Simulation summary

Calculations on GaIn2Y3La3Ge3 (C2) with SCAN+rVV10 (remark: doubtful: it includes the strain energy of another functional's geometry) yield a LaYGaGe–LaYInGe mixing energy (Amm2 endmembers as reference) of 4.812 meV per atom.